NbSe₂Cl₂ in P1̄, no. 2, nanosheet, 2L by rVV10 => electron affinity χ 4.38 eV